Calculated properties

At the PBE+rVV10L level, h-boron nitride [P6_3/mmc] (-1.5% biaxial strain in the (0001) plane) shows a computed Eg of 3.84 eV. In the lab, unstrained BN (hexagonal, P63/mmc) shows a band gap of 6.4 eV (approximate).
According to DFT-PBE, NaBiS2 (sodium bismuth sulfide) [R-3m] (-1% biaxial strain in the (0001) plane) (remark: without LO-TO splitting) has a highest optical phonon frequency at Γ of 252 1/cm.
According to WC, TaWN2 [P3m1] has a D(E) averaged from about 0.2 eV below to about 0.2 eV above EF of 0.755 states/eV per atom and a Fermi-surface average of vF of 2.764 10⁵ m/s.
According to PET-OMat-S+D3(BJ) (machine-learned potential), BiAgSeTe [R3m] has an E_f of -0.21 eV atom⁻¹.
At the PBE+U level, AgFePO4 [P2_1/c] shows a max. atomic spin moment ms of 3.740 μB.
At the DFT-PBE level, BC2N [P222_1] (-1.6% biaxial strain in the (010) plane) shows a lowest optical phonon frequency at Γ (imaginary shown as negative) of 694.6 1/cm and a mean high-frequency relative permittivity of 5.606.
At the PBEsol0 level, AlBNSb [P-6m2] (remark: doubtful: the run may have ended in a false, metastable or unconverged electronic or spin state) shows a computed Eg of 0.00 eV.
According to LAK, KYS2 [R-3m] (+1% uniaxial strain along [11-20]) (remark: doubtful) has an effective mass of electrons of 0.59 m₀.